## Nb3B2S2 [P-6m2]
DFT (r2SCAN) results
magnetization M: 0.0 Bohr magnetons per atom

## Nb3C2Se2 [R-3m]
optB86b-vdW results
magnetization M: 0.0 Bohr magnetons per atom